Compound	Case	Method	Remark	Adsorption energy E_ads of the reactant (negative = exothermic) [eV]	Final-state energy with the by-product desorbed, referenced to the isolated reactants [eV]	Reaction energy ΔE at the best site sampled, with reactants and products at infinite separation [eV]	ΔE_rxn from separated reactants to products still adsorbed on the surface [eV]	Desorption energy of the gas-phase product [eV]
α-cristobalite SiO2(101) with 4.9 single silanols per nm²	reaction O-SiF3* + H2O → O-SiF2(OH)* + HF (co-reactant's ligand exchange; following O-H* + SiF4 → O-SiF3* + HF; the grafted Si is bonded to one O of the surface), 1.63 nm² cell	r2SCAN+rVV10	not checked against measurements	-0.75	0.15	0.07	-0.57	0.73